First-principles data

| Compound | Symmetry | System | experimental value | Functional | Result |
|---|---|---|---|---|---|
| rhombohedral ordered InSe0.5S0.5 | R3m, #160 | +1.5% biaxial strain in the (0001) plane | - | PBE+D3(BJ) | softest optical mode frequency at q = 0 (negative if unstable) 42.13 1/cm |
| Sc2AlB3N6 | P-6 | - | - | PET-OMAD-S+D3(BJ) (machine-learned potential) | softest optical mode frequency at q = 0 (negative if unstable) -220.5 1/cm |
| monoclinic AsBr4Cu | C2/m, #12 | - | - | PBE+D3(BJ) | softest optical mode frequency at q = 0 (negative if unstable) -41.05 1/cm |
| tetragonal InPbS2 | P4/mmm, #123 | - | - | MACE-MPA-0 (machine-learned potential) | softest optical mode frequency at q = 0 (negative if unstable) 24.97 1/cm |
| trigonal Co3MgO4 | P3m1, #156 | - | - | PET-OMat-S (machine-learned potential) | softest optical mode frequency at q = 0 (negative if unstable) 59.80 1/cm |
| InGaSb2 | P3m1 | +2% biaxial strain in the (0001) plane | - | PBEsol | softest optical mode frequency at q = 0 (negative if unstable) 32.54 1/cm |
| Ca6As2Cl3Br3 | P4mm | - | - | PET-OMAD-S (machine-learned potential) | softest optical mode frequency at q = 0 (negative if unstable) 34.29 1/cm |
| NaBaCeAsO6 | F-43m | -4.5% biaxial strain in the (001) plane, other dimensions held | - | PBEsol | softest optical mode frequency at q = 0 (negative if unstable) -150.8 1/cm; average ε∞ 4.829; isotropically averaged refractive index n(λ → ∞) 2.197; double refraction (ne − no) -0.013 |
| trigonal CHfN2Nb2 | P3m1, #156 | - | - | SevenNet-0 (machine-learned potential) | softest optical mode frequency at q = 0 (negative if unstable) 90.75 1/cm |
| tetragonal O3PbTi | P4mm, #99 | +3% biaxial strain in the (110) plane, other dimensions held | unstrained O3PbTi (P4mm): electronic permittivity = 6.25; unstrained O3PbTi (tetragonal, P4mm): refractive index = 2.75 (at 589 nm) | PBEsol | softest optical mode frequency at q = 0 (negative if unstable) 83.02 1/cm; average ε∞ 6.762; isotropically averaged refractive index n(λ → ∞) 2.600 |
| fluorite-type NiSi2 | - | -1.5% uniaxial strain along [001] | - | PET-OMAD-S (machine-learned potential) | softest optical mode frequency at q = 0 (negative if unstable) 310.9 1/cm |
| tetragonal CdClNiP | I-4m2, #119 | - | - | MACE-MPA-0 (machine-learned potential) | softest optical mode frequency at q = 0 (negative if unstable) -147.8 1/cm |